Calculated properties

Task: estimate the LDA (CP2K, on a learned potential's structure) result for the Ru (10-13) grain boundary (structure 2) with vacancies at the loose and tight sites in a 3-fold supercell.
Answer: specific resistance 0.6316 fΩ m²

Task: estimate the PET-MAD (a learned potential) result for O* on Ti_ML/W/Ti(0001).
Answer: E_ads(O) at 1/4 ML -6.95 eV, adsorption energy of oxygen on increasing the coverage from 1/4 to 1/2 ML -6.56 eV, incremental adsorption energy of O from 1/2 to 1 ML coverage -6.40 eV and frequency of the oxygen vibration normal to the surface at 1/4 ML coverage 476 1/cm